With HSE06 hybrid DFT, we obtain for BaZrPI [R3m] a computed energy band gap of 0.00 eV. With r2SCAN meta-GGA, we obtain for H3GaNF3 [Aem2] (+0.75% isotropic strain within the (010) plane) (remark: doubtful) a directionally averaged hole effective mass (harmonic mean) of 4.354 m_0. Calculations on MoPt2 [Immm] (-1% isotropic strain within the (010) plane) with optB88-vdW yield a computed energy band gap of 0.00 eV. With GW (G₀W₀@PBE), we obtain for hexagonal CrSi2 (ε_[0001] = -1%, uniaxial) a computed minimum direct band gap of 0.663 eV. In the lab, unstrained CrSi2 (P6222) shows a smallest direct gap of 0.67 eV (optical absorption). Calculations on TiZrCN [R3m] (-2.4% [1-100] uniaxial strain, lateral dimensions fixed) with PET-OMAD-S (machine-learned potential) yield a strain energy E_s of 9.046 meV per atom and a σ (uniaxial, tension positive) of -11.31 GPa. Calculations on AuCu4In3 [P3m1] with PET-OMat-S (machine-learned potential) yield an average volume per atom of 17.7 Å³ per atom. With MACE-MPA-0 (machine-learned potential), we obtain for Fe5RhPd2 [I4/mmm] an elastic stiffness coefficient c44 of 98.18 GPa, a ν_VRH of 0.358, a speed of sound (longitudinal, polycrystalline) of 5.104 km s⁻¹, a transverse sound velocity v_t of the polycrystalline aggregate of 2.398 km s⁻¹ and an elastic Debye temperature θ_D of 337.9 K. Calculations on Ba4Ga3Pb [Pmm2] with MS-B86bl yield a N(E) within ~0.2 eV of E_F of 1.005 states/eV per atom.